Calculated properties

* Na_i point defect near the interface of a-HfO2 on a-In3GaZn2O8, 0.5 Å into the amorphous In3GaZn2O8 from interface 2, bonded to 5 O + 1 Zn at charge +1: r²SCAN (remark: one site in one model; shallow levels aren't counted; includes a wider rearrangement of the stack) most stable charge state over the full E_F range of the a-In3GaZn2O8 bandgap 1 e
* In on Al's site near the interface of amorphous Al2O3 on amorphous In3GaZn2O8, 4.5 Å into the amorphous Al2O3 from interface 2, at a site bonded to 5 O: HISS (remark: one site in one model; shallow levels aren't counted) most stable charge state over the full E_F range of the a-In3GaZn2O8 bandgap 0.00 e